Computed values

[PBE] CuPt-ordered InGaAs2 (space group R3m), (11-20) facet, 4.2-Å-thick slab: valence band maximum below the vacuum level = 5.08 eV
[PBEsol] NaLiC2 (space group C2), Ba-for-Na substitution (14-fold site), substitution level 1/6: net spin magnetic moment per cell = 0.972 Bohr magnetons, highest spin moment of any atom = 0.132 Bohr magnetons
[LDA] SrAg4Sb2 (space group R-3m), Bi substituting for Sb, 1 in 8 (remark: doubtful: it includes the strain energy of another functional's geometry): energy of substitution = 0.37 eV
[MACE-MPA-0 (machine-learned potential)] 1T-PtSe2 (space group P-3m1) (remark: doubtful: it includes the strain energy of another functional's geometry): E_f = -0.35 eV atom⁻¹
[PBEsol] In3GaSb4 (space group P-43m): highest Gamma-point phonon wavenumber of the calculated cell = 195.7 cm^-1, alloy formation enthalpy from the F-43m parent compounds InSb and GaSb = 9.203 meV/atom
[PBEsol] WMoSi4 (space group C2/m) (remark: doubtful: it includes the strain energy of another functional's geometry): E_f = -0.52 eV atom⁻¹
[PBEsol] CoCuAl2 (space group P4/mmm), (110) facet, 8.0-Å-thick slab: surface energy σ = 1.79 J m-2
[PBEsol] Cu2InAlO4 (space group P-3m1): VRH shear modulus G = 49.79 GPa, Hill Young's modulus EH = 135.0 GPa, elastic stiffness coefficient c11 = 211.9 GPa, elastic stiffness coefficient c12 = 94.83 GPa, elastic stiffness coefficient c13 = 107.5 GPa
[SCAN] Fe2O3 (space group R-3c): near-Fermi-level density of states (DOS, window half-width ≈ 0.4 eV) = 0.741 states/eV per atom, degree of spin polarisation around EF = -14.73 %, highest spin moment of any atom = 3.326 Bohr magnetons [measured: Fe2O3 (α, R-3c): ordered moment 4.9 μB (for Fe)]
[PBE] BC8, sheet, far pair: unit cell dimension a = 7.543 Å, out-of-plane distance between the outermost atoms = 0.000 Å, shortest B–B distance = 3.845 Å
[HSE06] Be3ZnS2Te2 (space group R3m), (11-20) facet, 9.6-Å-thick slab: computed Eg (direct) = 3.114 eV
[PBE+D3] SrCu2Sb2 (space group P4/nmm), neutral Cu-on-Sb antisite (5-fold site), 30-atom cell, from the pure elements (remark: doubtful: it includes the strain energy of another functional's geometry): E_form = 1.74 eV
[PBEsol] VCoSi (space group Pnma), (010) surface, 8.8 Å film: surface energy σ = 3.33 J m-2
[HSE06] Hf4S4Te3Se, freestanding sheet: valence band maximum below the vacuum level = 5.29 eV
[PBE] AuPb2Sn2 (space group Aea2), (100) facet, 10.4-Å-thick slab: mean nearest-neighbour distance = 2.870 Å, vertical distance between the film's topmost and bottommost nuclei = 9.404 Å, minimum atomic pair distance r_min = 2.739 Å
[MACE-MPA-0 (machine-learned potential)] B2 BeCo, (110) facet, 7.3-Å-thick slab: surface energy σ = 2.69 J m-2
[HSE06@PBE] Ga2AlN3 (space group Imm2), (010) facet, 19.1-Å-thick slab: valence band maximum below the vacuum level = 6.78 eV
[r2SCAN+rVV10] SnSiO4 (space group P2_12_12), (010) facet, 4.9-Å-thick slab (remark: doubtful: it includes the strain energy of another functional's geometry): surface energy σ = 1.13 J m-2
[rev-vdW-DF2] BaGe5 (space group Imma), As-for-Ge substitution (site 1 of 3), 3.33% As-doped: near-Fermi-level density of states (DOS, window half-width ≈ 0.4 eV) = 0.311 states/eV per atom
[PBE] SnSiGe2 (space group R3m), neutral antisite Ge on the Si sublattice, supercell size: 28 atoms: near-Fermi-level density of states (DOS, window half-width ≈ 0.4 eV) = 0.082 states/eV per atom
[MACE-MPA-0 (machine-learned potential)] Li2HfO3 (space group C2/c): E_f = -2.96 eV atom⁻¹ [measured: formation enthalpy -1774 kJ/mol (monoclinic, 298 K)]
[LDA] InGaAlAs3 (space group Cm), Sn substituting for Ga (site 2 of 2), 1 in 6: unit cell dimension a = 15.13 Å, lattice constant b = 4.100 Å, unit-cell edge length c = 9.719 Å, ⟨dNN⟩ (dopant site, 4-fold coordination) = 2.621 Å, lattice volume change on a per-atom basis = 1.884 %
[PBE] VO2(B), (100) facet, 17.2-Å-thick slab: magnetic moment = 0.33 μB per atom
[PBE] ZrTaC2 (space group R-3m), (11-20) facet, 6.4-Å-thick slab: near-Fermi-level density of states (DOS, window half-width ≈ 0.2 eV) = 0.434 states/eV per atom